Computed values

CuAu-I ordered In0.5Ga0.5As by DFT-LDA → V/N 24.9 Å^3/atom